Formula; Symmetry; Functional; Formation energy referenced to the Fm-3m phases of Mg2Si and Ca2Si [meV per atom]
calcium magnesium silicide; No. 216; r2SCAN; -34.39